ScHf (P-6m2) by isotropic Eliashberg theory in r²SCAN => superconducting critical temperature T_c from the isotropic Eliashberg equations 2.3 K
Ti6ON2 (Pnnm), spin-orbit: if heavy by isotropic Eliashberg theory in r²SCAN => superconducting critical temperature T_c from the isotropic Eliashberg equations 0.0 K
intermetallic YZr₄Ru₅ (No. 123) by isotropic Eliashberg theory in r²SCAN => superconducting critical temperature T_c from the isotropic Eliashberg equations 0.0 K
InZr4N3 (P63/mmc) by isotropic Eliashberg theory in r²SCAN => superconducting critical temperature T_c from the isotropic Eliashberg equations 0.2 K
hafnium zirconium nitride Hf₃ZrN₂ (No. 6) by isotropic Eliashberg theory in r²SCAN => superconducting critical temperature T_c from the isotropic Eliashberg equations 0.8 K
intermetallic ScZrTcRu (No. 216) by isotropic Eliashberg theory in PBEsol => superconducting critical temperature T_c from the isotropic Eliashberg equations 2.6 K
intermetallic Li₂Cu₇Zn₃ (No. 69) by isotropic Eliashberg theory in r²SCAN => superconducting critical temperature T_c from the isotropic Eliashberg equations 0.0 K
As₃Se₂ (No. 166) by isotropic Eliashberg theory in PBEsol => superconducting critical temperature T_c from the isotropic Eliashberg equations 1.5 K